DFT results

Task: estimate the ωB97M-V//ωB97X-D3(BJ) result for the gas-phase dissociation MeSO3H⁺ → CH3SO3⁺ (rearranged) + H (parent molecule: methanesulfonic acid) (remark: not checked against measurements).
Answer: dissociation energy at 0 K 2.32 eV